Computed values

Q: What does r2SCAN give for Cr2V in Cmcm?
A: The mean atomic volume is 11.8 Å³/atom.

Task: estimate the PET-OMat-S (machine-learned potential) result for Ga4Sr3 in Immm.
Answer: lowest optical-branch frequency at the BZ center (negative for an imaginary mode) 55.17 cm^-1

Task: estimate the rev-vdW-DF2 result for Pt5Se6Te4 in P3m1.
Answer: density of states N(E) averaged over approximately E_F ± 0.4 eV 0.320 states/eV per atom

Q: What does HISS give for the (10-10) surface of Sc3NiAl3Si2 in P-62m (5.7 Å film)?
A: The density of states N(E) averaged over approximately E_F ± 0.2 eV is 0.317 states/eV per atom.

Q: What does LDA give for a neutral Lu-on-K antisite in KLuO2 in R-3m (28-atom cell, from the pure elements) (remark: doubtful: it includes the strain energy of another functional's geometry)?
A: The defect formation enthalpy ΔH_f is 2.41 eV.

Q: What does r2SCAN give for Sr3Cu2Zn2Sb4 in P-3m1?
A: The lattice parameter a is 4.518 Å and the lattice constant c is 16.55 Å.

Task: estimate the r2SCAN result for B_C (site 1 of 2) in Si7C in Cm (dopant: B, 25%).
Answer: density of states N(E) averaged over approximately E_F ± 0.4 eV 0.101 states/eV per atom

Q: What does r2SCAN give for a (11-20)-oriented Co2ZrP2 surface in P-3m1 (film 5.4 angstroms in thickness)?
A: The calculated energy band gap is 0.00 eV.

Task: estimate the HSE06 result for Pt16Ni2Nb9 in C2/m (distant pair).
Answer: density of states N(E) averaged over approximately E_F ± 0.4 eV 0.455 states/eV per atom

Task: estimate the r2SCAN-L result for Ni_P in wurtzite-derived Zn2PN3 (dopant: Ni, 12.5%).
Answer: net μ_spin per cell 1 Bohr magnetons and maximum local spin moment 0.508 Bohr magnetons

Q: What does PBEsol give for Mn5MoV4 in P4/mmm?
A: The stiffness matrix element C33 is 480.9 GPa, the stiffness matrix element C44 is 95.08 GPa, the Hill-averaged Poisson ratio is 0.309, the longitudinal sound speed in the polycrystalline material is 7.230 km/s, the transverse wave speed c_T in a polycrystalline solid is 3.803 km/s and the θ_D from elastic constants is 557.5 K.

Task: estimate the PET-OMat-S (machine-learned potential) result for SnGe2SSe2 in P3m1.
Answer: stiffness matrix element C44 25.89 GPa and Hill-averaged Poisson ratio 0.255